Computed values

| formula | case | method | remark | result |
|---|---|---|---|---|
| initially bare GaAs(110), after adsorbing 4.4 HF per nm² | 1.35 nm² cell | r²SCAN+rVV10 | - | Q_Bader (mean) of added F bound to 1 Ga -0.74 e; mean F-Ga bond length for added F bonded to 1 Ga 1.772 Å |
| initially clean amorphous InGaZnO4 after adsorption of 1.7 HCl/nm² | 1.16 nm² cell | r²SCAN+rVV10 | a rebuilt layer, which a real surface needn't reach; one patch of a glass that a learned potential made | Q_Bader (mean) of added H bound to 1 O 0.60 e; mean H-O bond length for added H bonded to 1 O 0.972 Å |
| a rearranged form of bare monoclinic HfO2(001), after replacing 5.7 O per nm² by 2 F each | 1.05 nm² cell | r²SCAN+rVV10 | - | Q_Bader (mean) of added F bound to 2 Hf -0.75 e; mean F-Hf bond length for added F bonded to 2 Hf 2.095 Å |
| initially clean anatase TiO2(101) after adsorption of 5.2 HF/nm² | 1.16 nm² cell | r²SCAN+rVV10 | - | Q_Bader (mean) of added H bound to 1 O 0.63 e; mean H-O bond length for added H bonded to 1 O 0.962 Å |
| 4H-SiC(0001), with one H on each top Si atom, after adsorbing 12.2 O per nm² | 0.98 nm² cell | r²SCAN+rVV10 | a rebuilt layer, which a real surface needn't reach; on the hexagonally stacked one of this polytype's two terraces | average Bader charge of added O bonded to 2 Si, at least one of which lies more than 0.6 Å above it -1.70 e; average O-Si bond length for added O bonded to 2 Si (at least one of them more than 0.6 Å above the O) 1.624 Å |
| a rearranged form of amorphous SiO2 with F, after replacing 1.4 O per nm² by 2 F each | 1.45 nm² cell | r²SCAN+rVV10 | one patch of a glass that a learned potential made | Q_Bader (mean) of added F bound to 1 Si -0.86 e; mean F-Si bond length for added F bonded to 1 Si 1.571 Å |
| initially bare Ru(0001), after adsorbing 5.3 H per nm² | 0.76 nm² cell | r²SCAN+rVV10 | - | average Bader charge of added H at an fcc hollow site, bonded to 3 Ru -0.29 e; average d(H–Ru) (added H at fcc site, bound to 3 Ru) 1.892 Å |
| initially bare Si(100), with buckled dimers (p(2×2)), after adsorbing 6.8 HBr per nm² | 1.18 nm² cell | r²SCAN+rVV10 | a rebuilt layer, which a real surface needn't reach | Q_Bader (mean) of added H bound to 1 Si -0.65 e; mean H-Si bond length for added H bonded to 1 Si 1.477 Å |
| structurally rearranged OH-functionalized amorphous Al2O3 that has adsorbed 7.2 HF molecules per square nanometer | 1.11 nm² cell | r²SCAN+rVV10 | a rebuilt layer, which a real surface needn't reach; one patch of a glass that a learned potential made | Q_Bader (mean) of added H bound to 1 O 0.63 e; mean H-O bond length for added H bonded to 1 O 0.977 Å |
| initially bare AlN(10-10) surface at HF coverage of 9.7 nm⁻² | 0.93 nm² cell | r²SCAN+rVV10 | a rebuilt layer, which a real surface needn't reach | Q_Bader (mean) of added F bound to 1 Al -0.89 e; mean F-Al bond length for added F bonded to 1 Al 1.675 Å |
| initially clean β-Si3N4(10-10) surface after adsorption of 0.8 HF molecules per nm² | 1.32 nm² cell | r²SCAN+rVV10 | a rebuilt layer, which a real surface needn't reach | Q_Bader (mean) of added F bound to 1 Si -0.87 e; mean F-Si bond length for added F bonded to 1 Si 1.580 Å |
| initially bare TiN(100) with 11.2 N per nm² removed and 2 O put in place of each | 0.71 nm² cell | r²SCAN+rVV10 | a rebuilt layer, which a real surface needn't reach | average Bader charge of added O bonded to 3 Ti, at least one of which lies more than 0.6 Å above it -1.21 e; average O-Ti bond length for added O bonded to 3 Ti (at least one of them more than 0.6 Å above the O) 1.952 Å |